Crystal & System & Theory & Remark & Effective migration barrier over 10 Å, measured from the lowest site [eV] \\
\hline
an extra Ag atom in amorphous AlN & charge 0, mean over cells & HSE06 on r2SCAN geometries & not checked against measurements; a learned potential made the glass; charge or spin leaves the guest in some cells; may be too low, as a lower state was found; a lower path may be missing & 2.82 \\
additional Ni atom in organosilicate glass (SiCOH) containing one CH3 group for every three Si & defect charge +1, ensemble average over cells & PBEsol on r2SCAN geometries & not checked against measurements; the glass is a bond-switching model; an electronic state is unsure; a saddle is unconfirmed; a lower path may be missing & 0.86 \\